DFT results

We ran transition-state theory on r²SCAN+rVV10 on the reaction Ru(dmbd)(CO)3 → Ru(CO)3* + dmbd* (Ru(dmbd)(CO)3 = tricarbonyl(2,3-dimethylbutadiene)ruthenium) at a full inhibitor layer of acetic acid (bound by AcOH → C2H3O2* + ½ H2; 5.6 per nm²) on clean TiN(100) surface (A = 1.78 nm², P = 10 Pa) (remark: not checked against measurements; from a constrained structure, not a true saddle; its electronic state is in doubt; the final products' energy is unknown; with estimated vibrations) and found that its log10 of the site-normalised net rate (s⁻¹) at 150 °C, parallel reactions not considered is -49.4, its log10 of the site-normalised net rate (s⁻¹) at 250 °C, parallel reactions not considered is -40.6 and its log10 of the site-normalised net rate (s⁻¹) at 350 °C, parallel reactions not considered is -34.6.
When Al at a substitutional site in hexagonal ruthenium (P6₃/mmc, #194) is calculated with RPBE + defect scattering theory, the direction-averaged residual resistivity per atomic percent in the dilute limit is 7.13 μΩ cm per at.%.
When the ligand transfer F* + Al(CH3)3 → CH3* + AlF(CH3)2, which hands CH3 to a top Al atom (originally bonded to 3 O and 3 F) on fluorinated α-Al₂O₃(0001) with 15.3 F/nm² (periodic surface cell, 1.37 nm² in area) is calculated with r²SCAN+rVV10 (remark: this method missed its lab check on barriers; a surface atom is also pulled from its site; the product has a lower form), the highest overall barrier between any state and a later state, with the desorption step counted is 2.59 eV.
When a substitutional Se impurity at the O site in monoclinic IGZO (P2/m, #10) (Ga and Zn ordered in rows, charge +1, spin 1/2, on the O site with 2 Ga and 2 Zn at a mean 2.03 Å, about Cs symmetry, nucleus: In with 6 O at 2.12 to 2.27 Å, 3.44 Å from the atom with the most spin) is calculated with HSE06 (remark: this charge is never the stable one; the isotropic part lacks core polarization), the smallest-magnitude principal value of the ¹¹⁵In hyperfine tensor is -30.3 MHz, the principal ¹¹⁵In hyperfine coupling constant of intermediate magnitude is -30.6 MHz and the principal ¹¹⁵In hyperfine coupling constant of largest magnitude is -32.3 MHz.
When a vacant O site in alpha-quartz silica (charge +1, spin 1/2, about C1 symmetry, nucleus: O with 2 Si at 1.61 Å, 3.58 Å from the atom with the most spin) is calculated with PBEsol on HSE06 geometries (remark: this charge is never the stable one), the ¹⁷O Fermi contact term is -3.75 MHz, the anisotropic ¹⁷O hyperfine coupling constant b (A∥ = a + 2b) is -0.66 MHz, the C_Q(¹⁷O) is -5.15 MHz and the spin density integrated over the atom's Voronoi cell is 0.011 electrons.
We ran HSE06 on r²SCAN geometries on an O atom (bonded to 1 Ga and 2 Zn; 3.01 Å from the defect) at an O vacancy (charge +2; the missing O was bonded to 1 Ga and 3 Zn; nearest metals Ga at 2.1 Å, Zn at 2.4 Å, Zn at 2.4 Å, Zn at 2.6 Å and Zn at 2.9 Å) in amorphous In-Ga-Zn-O (In:Ga:Zn = 1:3:6) (remark: such values missed their lab check; a learned potential made the glass; includes a lasting rearrangement of the glass) and found that its oxygen-17 quadrupolar coupling C_Q is 5.04 MHz.
When a substitutional N impurity at the O site in rutile germania (charge 0, spin 1/2, about C2v symmetry, nucleus: Ge with 5 O at 1.88 to 1.89 Å and 1 N at 1.93 Å, 1.93 Å from the atom with the most spin) is calculated with DD-PBE0 on HSE06 geometries (remark: the isotropic part lacks core polarization), the isotropic ⁷³Ge hyperfine constant is 15.0 MHz and the b(⁷³Ge) (hyperfine tensor with A∥ = a + 2b) is 0.45 MHz.
We ran scalar-relativistic Hartree-Fock on the nickel–cadmium neutral-atom pair in isolation (lowest-energy state found, zero impact parameter, as a function of c.m. collision energy) (remark: not checked against measurements) and found that its r_min at 3000 eV is 0.4425 Å.